Computed values

Crystal	Symmetry	System	Method	Defect's donor level, below the conduction-band bottom [eV]	Defect's acceptor level, above the valence-band top [eV]	Defect's deepest level, from the nearer band edge [eV]
Ga2SiSe	I-42d	interstitial P	r²SCAN, against HSE06's band edges	0.92	0.87	0.87
Be₂SnSiP₄	I4̄	interstitial N atom (Nᵢ)	r²SCAN, against HSE06's band edges	0.58	1.05	0.58